First-principles data

According to r²SCAN, a Ga atom (bonded to 4 O; 3.94 Å from the defect) at interstitial H (charge -1; as a hydroxyl; nearest metals Zn at 2.4 Å, Zn at 2.4 Å, Ga at 2.7 Å, In at 3.0 Å and Zn at 3.4 Å) in amorphous InGaZnO₄ with a low mass density of 5.24 g cm⁻³ (remark: such values missed their lab check; a learned potential made the glass; metals trap two of the electrons, and in HSE06 such forms are almost never as stable as charge +1; includes a lasting rearrangement of the glass; the sign means little, as η is near 1) has a quadrupole coupling C_Q of ⁷¹Ga of -19.4 MHz and a field-gradient asymmetry η of 0.92. According to LAK on r2SCAN geometries, a Ga atom (bonded to 4 O; 3.51 Å from the defect) at an O vacancy (charge +2; the missing O was bonded to 3 In; nearest metals In at 2.3 Å, In at 2.5 Å, In at 2.6 Å, In at 2.6 Å and Ga at 3.5 Å) in amorphous In-Ga-O with In:Ga = 3:1 (remark: such values missed their lab check; a learned potential made the glass) has a quadrupole coupling C_Q of ⁷¹Ga of -17.6 MHz. According to r²SCAN, a Ga atom (bonded to 4 O at 1.82 to 1.85 Å) in amorphous In-Ga-Zn oxide (In:Ga:Zn = 2:1:1) (defect-free, quenched sample 4) (remark: such values missed their lab check; a learned potential made the glass) has a quadrupole coupling C_Q of ⁷¹Ga of -7.5 MHz and a field-gradient asymmetry η of 0.45. According to LAK on r2SCAN geometries, a Ga atom (bonded to 5 O; 3.92 Å from the defect) at an O vacancy holding two H (charge +2; as one H on metal and a hydroxyl; the missing O was bonded to 4 In; nearest metals In at 2.1 Å, In at 2.3 Å, In at 2.6 Å, In at 2.6 Å and In at 3.3 Å) in amorphous phase of In-Ga-Zn-O with 4:2:3 cation stoichiometry (remark: such values missed their lab check; a learned potential made the glass) has a quadrupole coupling C_Q of ⁷¹Ga of -13.1 MHz. At the LAK on r2SCAN geometries level, a Ga atom (bonded to 4 O; to 5 O without the defect; 2.09 Å from the defect) at an O vacancy (charge 0; the missing O was bonded to 1 In, 2 Ga and 1 Zn; nearest metals Ga at 1.6 Å, In at 1.7 Å, Ga at 2.1 Å, Zn at 2.5 Å and Zn at 3.6 Å) in amorphous In-Ga-Zn oxide (In:Ga:Zn = 1:2:1) (remark: such values missed their lab check; a learned potential made the glass) shows a quadrupole coupling C_Q of ⁷¹Ga of 23.3 MHz. At the LAK on r2SCAN geometries level, a Ga atom (bonded to 6 O; 3.96 Å from the defect) at interstitial H (charge -1; as H on metal; nearest metals In at 1.8 Å, In at 2.2 Å, Ga at 2.3 Å, In at 2.6 Å and Ga at 3.5 Å) in amorphous In-Ga-O with In:Ga = 2:1 (remark: such values missed their lab check; a learned potential made the glass; usually not the lowest form at this charge) shows a quadrupole coupling C_Q of ⁷¹Ga of -17.3 MHz. According to LAK on r2SCAN geometries, a Ga atom (bonded to 4 O at 1.82 to 1.86 Å) in amorphous Ga-Zn-O with Ga:Zn = 2:1 (pristine structure from quench run 2) (remark: such values missed their lab check; a learned potential made the glass) has a quadrupole coupling C_Q of ⁷¹Ga of 7.4 MHz. According to LAK on r2SCAN geometries, a Ga atom (bonded to 4 O; 3.43 Å from the defect) at interstitial H (charge -1; as H on metal; nearest metals Zn at 1.6 Å, Zn at 1.8 Å, In at 2.9 Å, Zn at 3.0 Å and In at 3.3 Å) in amorphous phase of In-Ga-Zn-O with 1:1:4 cation stoichiometry (remark: such values missed their lab check; a learned potential made the glass; usually not the lowest form at this charge) has a quadrupole coupling C_Q of ⁷¹Ga of -18.0 MHz. According to LAK on r2SCAN geometries, a Ga atom (bonded to 4 O; 2.93 Å from the defect) at an O vacancy holding one H (charge -1; as H on metal; the missing O was bonded to 2 In and 1 Ga; nearest metals Ga at 1.8 Å, In at 1.8 Å, In at 2.0 Å, Ga at 3.2 Å and Ga at 3.2 Å) in amorphous phase of In-Ga-Zn-O with 1:3:2 cation stoichiometry (remark: such values missed their lab check; a learned potential made the glass; it may ionize in a larger cell; metals trap two of the electrons, and in HSE06 such forms are almost never as stable as charge +1) has a quadrupole coupling C_Q of ⁷¹Ga of 14.3 MHz. According to HSE06 on r2SCAN geometries, a Ga atom (bonded to 4 O; to 5 O without the defect; 3.50 Å from the defect) at interstitial H (charge -1; as H on metal; nearest metals Zn at 1.6 Å, Ga at 1.8 Å, Ga at 2.7 Å, Ga at 3.4 Å and Ga at 3.4 Å) in amorphous phase of In-Ga-Zn-O with 1:4:1 cation stoichiometry (remark: such values missed their lab check; a learned potential made the glass; usually not the lowest form at this charge) has a quadrupole coupling C_Q of ⁷¹Ga of -15.5 MHz. At the HSE06 on r2SCAN geometries level, a Ga atom (bonded to 4 O; 3.48 Å from the defect) at interstitial H (charge -1; as H on metal; nearest metals Zn at 1.6 Å, Zn at 1.8 Å, Zn at 1.9 Å, Zn at 3.3 Å and Zn at 3.4 Å) in amorphous Ga-Zn oxide (Ga:Zn = 1:5) (remark: such values missed their lab check; a learned potential made the glass; usually not the lowest form at this charge; the sign means little, as η is near 1) shows a quadrupole coupling C_Q of ⁷¹Ga of -13.6 MHz. According to r²SCAN, a Ga atom (bonded to 4 O at 1.80 to 1.90 Å) in amorphous phase of In-Ga-Zn-O with 2:2:1 cation stoichiometry (pristine structure from quench run 3) (remark: such values missed their lab check; a learned potential made the glass) has a quadrupole coupling C_Q of ⁷¹Ga of -21.2 MHz and a field-gradient asymmetry η of 0.49. According to HSE06 on r2SCAN geometries, a Ga atom (bonded to 4 O at 1.82 to 1.92 Å) (the lower in coupling of 2 such) in amorphous In-Ga oxide (In:Ga = 1:2) (defect-free, quenched sample 2) (remark: such values missed their lab check; a learned potential made the glass) has a quadrupole coupling C_Q of ⁷¹Ga of -12.8 MHz. According to LAK on r2SCAN geometries, a Ga atom (bonded to 5 O at 1.86 to 2.08 Å) in amorphous Ga-Zn-O with Ga:Zn = 5:1 (pristine structure from quench run 2) (remark: such values missed their lab check; a learned potential made the glass) has a quadrupole coupling C_Q of ⁷¹Ga of -17.3 MHz. According to HSE06 on r2SCAN geometries, a Ga atom (bonded to 5 O; 2.51 Å from the defect) at interstitial H (charge -1; as a hydroxyl; nearest metals Ga at 2.5 Å, Ga at 2.5 Å, Ga at 2.8 Å, Ga at 3.0 Å and Ga at 3.0 Å) in Ga₂O₃ in the amorphous phase (remark: such values missed their lab check; a learned potential made the glass; metals trap two of the electrons, and in HSE06 such forms are almost never as stable as charge +1; includes a lasting rearrangement of the glass) has a quadrupole coupling C_Q of ⁷¹Ga of -20.1 MHz.